crystal, symmetry, method, result
CuLa₂NiO₆, #2, HSE06, computed Eg 0.00 eV
MnPt₁₅Zn₄, #123, r2SCAN, absolute local spin moment on Mn including SOC 4.01 μB; net spin magnetisation including spin-orbit coupling 4.20 μB per formula unit
Eu8In3, P-1, r2SCAN, magnetisation μ0M 1.72 T; spin polarisation P(EF) 89 %
CN₅O₂Rb, #9, r2SCAN, splitting of the top two valence bands 0.00 eV
NiO₆Sc₂Sn, #146, r2SCAN+U, dE_g/dP 20.6 meV/GPa; computed ∂Eg/∂(ln V) -3.76 eV; computed aV (lowest direct gap) -3.73 eV; d(log moment)/d(log volume) 0.01; bulk modulus under hydrostatic loading 183 GPa
BCuTa₄, #124, r2SCAN, 450 nm reflectance 51 %; 550 nm reflectance 56 %; 633 nm reflectance 60 %; 650 nm reflectance 59 %
La₂Pd₂Si₃, #63, r2SCAN, electronic density of states at the Fermi level N(EF) 0.43 per eV per atom
AgGaGe₂Se₆, #9, r2SCAN+rVV10, me* along b 0.98 m₀; electron m* at 4° relative to the c axis 1.4 m₀; effective mass of electrons at an angle of 4° to the normal of the (100) plane 1.9 m₀
K3LiTe2, Ibam, r2SCAN+rVV10, mean Bader atomic volume of potassium 25.2 Å3; mean Bader atomic volume of lithium 4.3 Å3; mean Bader atomic volume of tellurium 67.6 Å3
Sr5Bi2Te2S6, P-3m1, r2SCAN+rVV10, modulus of rigidity (G) 25.1 GPa; Young modulus 62.4 GPa; Poisson's ratio ν 0.24; mass per unit volume 5.00 g/cm³; bulk modulus under hydrostatic loading 39.4 GPa; A^U 0.79
Zr2TiPt, P4/mmm, r2SCAN, n(Zr 4d) per atom summed over filled states 3.1; centre of gravity of the occupied Zr 4d states with respect to the Fermi energy -2.05 eV; n(Ti 3d) per atom summed over filled states 2.9; centre of gravity of the occupied Ti 3d states with respect to the Fermi energy -1.10 eV; n(Pt 5d) per atom summed over filled states 8.9; centre of gravity of the occupied Pt 5d states with respect to the Fermi energy -4.06 eV
AlCsP₂S₆Te, #5, r2SCAN+rVV10, "n(Cs 5p) per atom summed over filled states 6.0; cesium 5p band centre (filled states only, valence band top at zero) -7.69 eV; n(Al 3p) per atom summed over filled states 1.7; n(P 3p) per atom summed over filled states 2.9; n(Te 5s) per atom summed over filled states 1.8; tellurium 5s band centre (filled states only, valence band top at zero) -10.27 eV"
RbLiIrCl6, P312, r2SCAN+rVV10, effective valence band density of states (300 K) 1.5e+20 cm^-3; energy separation to the next valence band of the same spin 0.08 eV; E_VBM − E_VBM(opposite spin) 0.18 eV
Bi₃Mn₂NiO₉, #15, r2SCAN+U, Bader partial charge averaged over Bi sites 1.97 e; Bader partial charge averaged over Ni sites 1.35 e; Bader partial charge averaged over Mn sites 1.89 e; Bader partial charge averaged over O sites -1.23 e
AcRu2Si2, I4/mmm, r2SCAN, Ac 6d contribution to N(EF) in states per eV per Ac atom 0.35; Ac 5f contribution to N(EF) in states per eV per Ac atom 0.072; Ru 4d contribution to N(EF) in states per eV per Ru atom 0.34; Si 3p contribution to N(EF) in states per eV per Si atom 0.14
C₁₅H₁₈O₃, #5, r2SCAN+rVV10, nearest-neighbour bond length d(H–O) 0.97 angstrom; nearest-neighbour bond length d(C–H) 1.08 angstrom; nearest-neighbour bond length d(C–O) 1.21 angstrom; C–C nearest-neighbor distance 1.33 angstrom
CuIn₅S₈, #5, r2SCAN, bulk/shear modulus ratio 1.95; compressional wave velocity 3.74 km s⁻¹; speed of sound (transverse waves) 2.06 km s⁻¹; average sound speed v_avg 2.30 km s⁻¹; θD 234 K; amorphous limit of the lattice thermal conductivity 0.51 W m⁻¹ K⁻¹
BaClO₄Ru, #2, r2SCAN, me* 6.90 m₀
Ca₂OP₂Sr₂, #139, GW (G₀W₀@r2SCAN), computed Eg 2.42 eV
La2Ni3AgAs4, P-4m2, r2SCAN, mean Bader atomic volume of lanthanum 20.9 Å3; mean Bader atomic volume of nickel 13.6 Å3; mean Bader atomic volume of silver 17.6 Å3; mean Bader atomic volume of arsenic 20.2 Å3
Fr2Tl2Pb, C2/c, r2SCAN, francium electric field gradient (Vzz) 11.8 ×10²¹ V/m²; electric field gradient asymmetry η at the francium nucleus 0.42; thallium electric field gradient (Vzz) 34.8 ×10²¹ V/m²; electric field gradient asymmetry η at the thallium nucleus 0.26; lead electric field gradient (Vzz) 23.3 ×10²¹ V/m²; electric field gradient asymmetry η at the lead nucleus 0.35
Fr₂Mg₂S₃, #12, r2SCAN+rVV10 shifted to the HSE06 gap, direct optical absorption onset E_onset at 1 μm⁻¹ 3.70 eV; computed blueshift of the absorption onset from the bandgap 0.58 eV; direct optical absorption onset E_onset at 10 μm⁻¹ 4.50 eV; direct absorption coefficient at 589 nm 0.00 per μm; ideal solar cell efficiency for a 0.5 μm thick absorber with direct absorption only 1.4 %
C₄H₁₄Cl₄CuN₂, #14, r2SCAN+rVV10, "n(C 2p) per atom summed over filled states 3.0; carbon 2p band centre (filled states only, valence band top at zero) -5.05 eV; n(Cl 3p) per atom summed over filled states 5.6; chlorine 3p band centre (filled states only, valence band top at zero) -1.95 eV"
CGaLaY₂, #123, r2SCAN, n(La 5d) per atom summed over filled states 2.1; n(La 4f) per atom summed over filled states 0.2; centre of gravity of the occupied La 4f states with respect to the Fermi energy -1.29 eV; n(Y 4d) per atom summed over filled states 1.8; n(Ga 4s) per atom summed over filled states 1.3; centre of gravity of the occupied Ga 4s states with respect to the Fermi energy -5.42 eV